Q: What does DFT-PBE give for GdFePt [Imma, #74]?
A: The volume is 18 Å³ per atom.